Calculated properties

When a free-standing (112) film of 8 cation layers cut from tetragonal (P42/nmc) Hf0.5Zr0.5O2 (indexed on a 3.6 × 3.6 × 5.2 Å cell, Hf and Zr in alternate planes, with 1 NH3 taken up on each face per 37 Å² cell) is calculated with r2SCAN on r2SCAN+rVV10 geometries (remark: not checked against measurements; it may have no barrier to the lower form; only metastable), the surface energy per unit area (mean of both faces, relative to the crystal and free NH3 at 0 K) is 1.00 J/m^2 and the energy with respect to the bulk monoclinic (P21/c) phase and isolated NH3 at 0 K is 401.0 meV per cation.
We ran one-shot HSE06 on r2SCAN+rVV10 orbitals and geometries on the 4-cation-layer brookite TiO2(111) slab in vacuum (H2O adsorbed on both surfaces at 4 per 74 Å² each, indexed to lattice parameters 9.2, 5.4 and 5.1 Å) (remark: the same calculation in r2SCAN+rVV10 missed its lab check) and found that its surface energy per unit area (mean of both faces, relative to the crystal and free H2O at 0 K) is -0.01 J/m^2 and its ΔE_ads per H2O vs. the bare slab (exothermic if negative) is -1.005 eV.
We ran r2SCAN+rVV10 on a free-standing HfO2 slab (parent phase: non-polar orthorhombic Pbcn, orientation: (111), cation layers: 5) (HF adsorbed on both surfaces at 1 per 48 Å² each, indexed to lattice parameters 4.9, 5.7 and 5.2 Å) (remark: not checked against measurements; it may have no barrier to the lower form; only metastable) and found that its surface energy per unit area (mean of both faces, relative to the crystal and free HF at 0 K) is 0.80 J/m^2, its energy with respect to the bulk monoclinic (P21/c) phase and isolated HF at 0 K is 360.5 meV per cation and its ΔE above the lowest-energy configuration found for the same film is 55 meV per cation.
When a substrate-free film of 8 cation planes cut parallel to (100) from a halite-type GaN crystal (Fm-3m) (2×2 supercell, 3 H2O adsorbed on each surface per 36 Å² cell) is calculated with r2SCAN+rVV10 (remark: this method missed its lab check; it may have no barrier to the lower form; only metastable), the surface energy per unit area (mean of both faces, relative to the crystal and free H2O at 0 K) is -1.13 J/m^2 and the ΔE_ads per H2O vs. the bare slab (exothermic if negative) is -1.871 eV.
When a free-standing GeO2(101) thin film (rutile, P42/mnm, 6 cation layers) (each face: 1 O sites substituted by 2 Cl per site, 2×1 cell, 46 Å²) is calculated with PBEsol on r2SCAN+rVV10 geometries (remark: not checked against measurements), the surface energy per unit area (mean of both faces, relative to the crystal and free HCl and H2O at 0 K) is 1.14 J/m^2, the E_rel (ref. bulk P42/mnm rutile + free HCl + free H2O, T = 0 K) is 274.9 meV per cation, the substitution energy per O replaced with 2 Cl, relative to the clean slab, with HCl as reactant and H2O as by-product (negative if exothermic) is -1.349 eV and the unsigned vacuum potential jump ΔV_vac between opposite faces is 0.04 eV.